Compound	Symmetry	Case	Functional	Remark	Result	experiment
NbVO5	Cc, No. 9	-	r²SCAN+U	-	mass density 3.68 g/cm^3; E_compound − E_competing phases 22 meV per atom	-
Sr3Ca2ZrIr	P4/nmm, No. 129	wavelength: 633, thickness: 10	PBEsol, for the best-conducting or the mean polarisation	above a zero of ε1 at 3.15 eV that is too damped to count	lowest plasmon excitation energy (polarization-averaged or polarized along the best-conducting direction) 9.54 eV	-
BaYbFe6Pt2Sb24	R-3	-	r²SCAN	-	E_form -0.22 eV/atom	-
MgZnTi2O6	R3, No. 146	-	r²SCAN	-	average volume per atom 10.3 Å³ per atom	-
CuAsTeSe(102)	P21/m, No. 11	-	r²SCAN	-	workfunction 4.56 eV	-
AgAsS2	R-3, No. 148	temperature: 300	HSE	-	lattice thermal conductivity along the most conductive direction at 300 K from the Boltzmann transport equation with HSE06 0.78 W/mK; average isotopically pure lattice thermal conductivity at 300 K (BTE, HSE06) 0.67 W/mK; four-phonon scattering fraction for heat-carrying phonons at 300 K (BTE, HSE06) 16.7 %; thermal-conductivity-weighted median phonon mean free path at 300 K from HSE06 BTE calculations 41.9 nm; κ_L along a at 300 K (HSE06, BTE) 0.78 W/mK; lattice thermal conductivity along the b axis at 300 K from the Boltzmann transport equation with HSE06 0.78 W/mK	-
CdBe3Se4	I-42m, No. 121	carriers: holes	PBEsol, with HSE06's band energies	-	μ_p along the axis of maximum hole mobility, from full matrix elements 190 cm² V⁻¹ s⁻¹; basal-plane hole mobility (tetragonal, trigonal or hexagonal crystal) 190 cm² V⁻¹ s⁻¹; mobility of holes in the c direction for tetragonal, trigonal or hexagonal symmetry 130 cm² V⁻¹ s⁻¹; hole weighted mobility μ_w (mobility × DOS mass^(3/2)) 52 cm² V⁻¹ s⁻¹; momentum scattering time of holes 53 fs; magnitude of the Seebeck coefficient at a hole concentration of 10¹⁸ cm⁻³ in that model 360 μV K⁻¹	-
LiSc3O	Pm-3m, No. 221	-	r²SCAN	-	magnetization M 0.21 μB per atom	-
Sn4TeSe7	R3m	temperature: 900, bands: hse06, doping: 19	Boltzmann transport at a constant relaxation time (r²SCAN's bands fitted to HSE06's, with spin-orbit coupling)	-	thermoelectric power from the band structure alone for 10¹⁹ electrons/cm³ at 900 K -288 μV K⁻¹; electron inertial (conductivity) effective mass at 900 K for n = 10¹⁹ cm⁻³ 0.40 m0; Fermi surface complexity factor at an electron concentration of 10¹⁹ cm⁻³ and 900 K 2.1; (S²σ)_max for electron doping (CRTA, τ = 10 fs, T = 900 K) 33.6 μW/(cm K²); peak thermoelectric power factor (PF) for electrons along the most favorable axis at 900 K with a constant relaxation time of 10 fs 34.8 μW/(cm K²); n-type power factor anisotropy at 900 K (best-axis peak over worst-axis value at the same doping) 1.1	-
Ti2C	P42/mnm	(210) surface	r²SCAN	-	γ_surf 2.29 J/m^2	-
La2CuSiAs	P63/mmc	-	r²SCAN	-	average volume per atom 24.7 Å³ per atom	-
Sc2AsS	R-3m, No. 166	spin-orbit: if heavy	r²SCAN	-	r2SCAN resistivity of a square wire of width 8 nm at 300 K, including any spin-orbit correction 37.0 micro-ohm cm	-
CsCl-type NaF	-	-	r²SCAN	-	E_form -2.81 eV/atom	NaF (villiaumite, Fm-3m): formation enthalpy -137.1 kcal/mol
BiSn4PTe4	Pnma, No. 62	-	r²SCAN	-	magnetization M 0.00 μB per atom	-
TlYTe4	P4/nbm, No. 125	-	r²SCAN+rVV10, without spin-orbit coupling, averaged at 300 K, over all directions	-	avg. m_h* 0.37 m0	-
Rb12Ag3O5	P321, No. 150	-	r²SCAN+rVV10	-	magnetization M 0.00 μB per atom	-
Rb2PdGe2Cl12	C2/m, No. 12	-	r²SCAN+rVV10	-	mass density 2.83 g/cm^3; cohesive energy per atom 3.09 eV/atom	-
Mg2Sb2Te5	P-3m1, No. 164	-	r²SCAN	-	E_form -0.51 eV/atom	-
Cu6AgAu6	I4/mmm, No. 139	-	r²SCAN	-	incompressibility 151 GPa	-
ScHfOsIr	F-43m, No. 216	-	r²SCAN	-	E_form -0.91 eV/atom	-
K4Sr28Sn11Bi28	P-4, No. 81	-	HSE	-	theoretical bandgap 0.71 eV	-
Cu4Se3S	P63/mmc	(10-10) surface	r²SCAN+rVV10	-	γ_surf 0.71 J/m^2	-
Tl2SnTeS2	Cmcm	-	r²SCAN+rVV10	-	magnetization M 0.00 μB per atom	-
Ti3O3N2	Cmcm, No. 63	-	HSE	-	magnetization M 0.00 μB per atom	-